Calculated properties

reaction Al(EtCp)* → Al* + (EtCp)* on Al-terminated NiAl(100); harmonic transition-state theory on rev-vdW-DF2 (remark: this method missed its lab check on barriers; an adsorbate's ring lies on the surface, and has nearly left its metal; the barrier may be far too high, as the path may not begin at the reactant's lowest pose); log10 of the forward rate constant in s⁻¹ (200 °C) 8.2; log10 of the forward rate constant in s⁻¹ (300 °C) 9.3; log10 of the forward rate constant in s⁻¹ (400 °C) 10.0
reaction NiCp(NO)* → Ni(Cp)* + NO* on Ni/Si-terminated NiSi(111) precovered with 1.9 (Cp) per nm², surface cell area 1.54 nm²; harmonic transition-state theory on r2SCAN+rVV10//rev-vdW-DF2 (remark: the same calculation in rev-vdW-DF2 missed its lab check on clean surfaces' barriers; may be too fast, as any rise to the separated fragments isn't counted); log10 of the forward rate constant in s⁻¹ (200 °C) 9.4; log10 of the forward rate constant in s⁻¹ (300 °C) 9.9; log10 of the forward rate constant in s⁻¹ (400 °C) 10.3; log10 of the reaction probability per collision from the gas (300 °C, if the layer doesn't block it) 0.0
C2H6* → C2H5* + H* step on the (101) face of Al/Cu-terminated θ-CuAl2; harmonic transition-state theory on rev-vdW-DF2 (remark: this method missed its lab check on barriers); log10 of the forward rate constant in s⁻¹ (200 °C) -3.7; log10 of the forward rate constant in s⁻¹ (300 °C) -1.1; log10 of the forward rate constant in s⁻¹ (400 °C) 0.8; log10 of the backward rate constant in s⁻¹ (300 °C, per site at unit coverages) 1.2; log10 of the reaction probability per collision from the gas (300 °C) -13.2
CCHCHCHC(ads) → CCHCHCC(ads) + H(ads) on Al-terminated D023-ZrAl3(110); harmonic transition-state theory on optB88-vdW//rev-vdW-DF2 (remark: the same calculation in rev-vdW-DF2 missed its lab check on barriers); log10 of the forward rate constant in s⁻¹ (200 °C) 3.3; log10 of the forward rate constant in s⁻¹ (300 °C) 5.0; log10 of the forward rate constant in s⁻¹ (400 °C) 6.2; log10 of the backward rate constant in s⁻¹ (300 °C, per site at unit coverages) 5.3